First-principles data

With r2SCAN+rVV10 with HSE06 band edges, we obtain for YbHg(110) on a scandium(III) sulfide (001) substrate (remark: this method failed a lab check: a barrier's change between two metals on one substrate) a Schottky barrier to the conduction band of 0.209 eV and a Schottky barrier to the valence band of 1.72 eV.